## dissociation of adsorbed BH3 into adsorbed BH2 and H on I-precovered Mo(110) (6.2 I atoms per nm²), 1.12 nm² cell
harmonic transition-state theory on r²SCAN+rVV10//rev-vdW-DF2 results
remark: the same calculation in rev-vdW-DF2 missed its lab check on clean surfaces' barriers; any barrier to entering the layer is left out
decadic logarithm of the reactive sticking coefficient at 300 °C in the absence of blocking by the layer: 0.0

## reaction HCOOH* → HCO* + OH* on Ru(10-15) precovered with 2.4 Me-amd per nm², 1.69 nm² cell, Me-amd: N,N'-dimethylacetamidinate
harmonic transition-state theory on RPBE//rev-vdW-DF2 results
remark: any barrier to entering the layer is left out
decadic logarithm of the reactive sticking coefficient at 300 °C in the absence of blocking by the layer: -11.8